We ran HISS on a vacant N site close to the coherent, pseudomorphic Al0.25Ga0.75N/GaN(0001) interface (6.1 Å into the Al0.25Ga0.75N from interface 1, the Ga-face (0001) of GaN against Al0.25Ga0.75N, site bonded to 1 Al + 3 Ga) (remark: one site in one model; shallow levels aren't counted) and found that its charge state with minimum formation energy at the GaN VBM is 3 e and its lowest-energy charge state with the Fermi level at the GaN CBM is -1 e.
When interstitial H in amorphous In-Ga-Zn oxide (In:Ga:Zn = 1:4:1) (174-atom sample no. 7) is calculated with DD-PBE0 + transition-state theory with r²SCAN prefactors (remark: a learned potential made the glass; the activation energy is too high, to judge by measurements), the log D (base 10, D in cm²/s) for the +1 charge state at 100 °C is -18.9, the log D (base 10, D in cm²/s) for the +1 charge state at 200 °C is -15.4, the log D (base 10, D in cm²/s) for the +1 charge state at 300 °C is -13.1 and the log D (base 10, D in cm²/s) for the +1 charge state at 400 °C is -11.5.
When the etch step (*O)2Si(OH)2 + H2O(g) + NH3(g) → (*O)Si(OH)3 + *OH + NH3(g) (H2O breaking the Si-O back bond, with NH3 as the proton's relay) on hydroxylated α-quartz SiO2(0001) (9.7 geminal silanols/nm²) (in-plane cell area of 1.44 nm²) is calculated with RPBE//r²SCAN+rVV10 (remark: not checked against measurements; a better way to the gas may need less), the desorption energy E_des of the volatile product is -0.12 eV.
When an O atom (bonded to 2 In and 1 Ga; 1.94 Å from the defect) at an O vacancy (charge +2; the missing O was bonded to 1 In and 2 Ga; nearest metals Ga at 1.9 Å, Ga at 2.0 Å, In at 2.6 Å, In at 3.0 Å and Zn at 3.5 Å) in amorphous InGaZnO4 with a low mass density of 5.24 g cm⁻³ is calculated with LAK on r²SCAN geometries (remark: such values missed their lab check; a learned potential made the glass), the ¹⁷O C_Q is 5.05 MHz.
We ran r²SCAN-D4//ωB97X-D3(BJ) on the gas-phase dissociative ionization e⁻ + Ti(GeH3)Cl3 → TiCl3⁺ + GeH3 + 2 e⁻ (remark: not checked against measurements) and found that its E_th (thermochemical, 0 K) is 10.41 eV.
We ran ωB97M-V//ωB97X-D3(BJ) on gaseous NbMe3 (name: trimethylniobium) (remark: the singlet is spin-contaminated, so the true gap may differ much) and found that its singlet–triplet splitting ΔE_ST (singlet minus triplet, no ZPE) is 0.16 eV.
We ran r²SCAN+rVV10 on r²SCAN geometries on cleavage fracture on (211) planes in cubic Ir in No. 225 (split where the atomic layer spacing is 0.78 Å) (remark: not checked against measurements) and found that its relaxed cleavage energy (sum over both faces, 1×1 cell) is 6.90 J/m2, its rigid W_sep (both faces together, unrelaxed) is 7.26 J/m2 and its ideal cleavage strength (rigid separation, estimated at the opening where the r2SCAN stress peaks) is 43.8 GPa.
We ran r²SCAN on HSE06 geometries on Sn on Ga's site next to a vacancy of Ga in wurtzite GaN in P63mc (charge -1, spin 1/2, about C1 symmetry, nucleus: N with 4 Ga at 1.94 to 1.96 Å, 2.97 Å from the atom with the most spin, the higher in isotropic coupling's size of 2 such) and found that its ¹⁴N nuclear quadrupole coupling constant is -0.06 MHz and its spin-up minus spin-down electron count in the atom's Voronoi cell is 0.040 electrons.